Simulation summary

Compound & Case & Method & Remark & Log10 of the rate constant in cm³ molecule⁻¹ s⁻¹ (100 °C, high-pressure limit) & Log10 of the rate constant in cm³ molecule⁻¹ s⁻¹ (200 °C, high-pressure limit) & Log10 of the rate constant in cm³ molecule⁻¹ s⁻¹ (300 °C, high-pressure limit) & Log10 of the rate constant in cm³ molecule⁻¹ s⁻¹ (400 °C, high-pressure limit) \\
\hline
vapor-phase conversion of TiCl$_{4}$ to Ti(CH$_{3}$CH(CH$_{3}$)O)Cl$_{3}$ by protonolysis with CH$_{3}$CH(CH$_{3}$)OH (byproduct HCl) & - & transition-state theory with Eckart tunneling on r²SCAN-D4//ωB97X-D3(BJ) & the same calculation in ωB97M-V missed its lab check on rates & -15.1 & -15.1 & -15.0 & -14.9 \\
gas-phase silylation Ti(N(CH3)2)3Cp + SiH4 → Ti(N(CH3)2)2(SiH3)Cp + HN(CH3)2 & - & transition-state theory with Eckart tunneling on PBE0-D3(BJ)//ωB97X-D3(BJ) & not checked against measurements & -29.0 & -25.7 & -23.5 & -22.0 \\
the gas-phase reaction MoOF4 + SiH(OSiH3)3 → MoH(OSi(OSiH3)3)F4 & second reactant: a molecular model of a hydride; surface modeled: silica & transition-state theory with Eckart tunneling on ωB97M-V//ωB97X-D3(BJ) & not checked against measurements & -32.7 & -29.0 & -26.6 & -24.9 \\
gas-phase reaction Ni(tmeda)Cl$_{2}$ + SiH$_{2}$Cl$_{2}$ → NiH(tmeda)Cl + SiHCl$_{3}$ & tmeda: tetramethylethylenediamine & transition-state theory with Eckart tunneling on ωB97M-V//ωB97X-D3(BJ) & not checked against measurements & -21.6 & -20.5 & -19.7 & -19.1 \\
gas-phase ligand substitution of Zn(CH$_{3}$)$_{2}$ with SiH$_{3}$N(CH$_{3}$)$_{2}$, giving Zn(N(CH$_{3}$)$_{2}$)(CH$_{3}$) and releasing SiH$_{3}$CH$_{3}$ & - & transition-state theory with Eckart tunneling on PW6B95-D3(BJ)//ωB97X-D3(BJ) & not checked against measurements & -26.6 & -24.2 & -22.6 & -21.4 \\
gas-phase ligand-exchange reaction SiCl$_{4}$ + SiH(CH$_{3}$)$_{3}$ → SiHCl$_{3}$ + SiCl(CH$_{3}$)$_{3}$ & - & transition-state theory with Eckart tunneling on PW6B95-D3(BJ)//ωB97X-D3(BJ) & not checked against measurements & -36.4 & -31.7 & -28.7 & -26.5 \\
gas-phase ligand exchange SiH3N(CH3)2 + Al(C2H5)3 → SiH3CH2CH3 + Al(N(CH3)2)(C2H5)2 & - & transition-state theory with Eckart tunneling on r²SCAN-D4//ωB97X-D3(BJ) & not checked against measurements; overstated, as the saddle lies below the reactants & -17.3 & -17.2 & -17.1 & -16.9 \\
the gas-phase abstraction IrH(CO)4 + CH3 → Ir(CO)4 + CH4 & - & transition-state theory with Eckart tunneling on PW6B95-D3(BJ)//ωB97X-D3(BJ) & not checked against measurements; strong spin-orbit coupling is left out & -12.8 & -12.8 & -12.7 & -12.7 \\
abstraction TaF$_{5}$(g) + SiH$_{3}$(g) → TaF$_{4}$(g) + SiH$_{3}$F(g) & - & transition-state theory with Eckart tunneling on PBE0-D3(BJ)//ωB97X-D3(BJ) & not checked against measurements; strong spin-orbit coupling is left out & -14.6 & -14.3 & -14.1 & -13.9 \\
the gas-phase abstraction HfCl4 + H → HfCl3 + HCl & - & transition-state theory with Eckart tunneling on ωB97M-V//ωB97X-D3(BJ) & not checked against measurements; strong spin-orbit coupling is left out & -19.8 & -17.6 & -16.2 & -15.2 \\
abstraction In(CH$_{3}$)$_{3}$(g) + CH$_{3}$(g) → In(CH$_{2}$)(CH$_{3}$)$_{2}$(g) + CH$_{4}$(g) & - & transition-state theory with Eckart tunneling on r²SCAN-D4//ωB97X-D3(BJ) & - & -17.3 & -16.5 & -15.9 & -15.4 \\
the gas-phase oxidative addition Rh(C2H4)(acac) + CH3CH2I → Rh(C2H4)(C2H5)(acac)I & acac: acetylacetonate & transition-state theory with Eckart tunneling on ωB97M-V//ωB97X-D3(BJ) & this method missed its lab check on rates; overstated, as the saddle lies below the reactants; may be far slower at low pressure; backside and radical paths weren't searched & -13.5 & -14.0 & -14.3 & -14.4 \\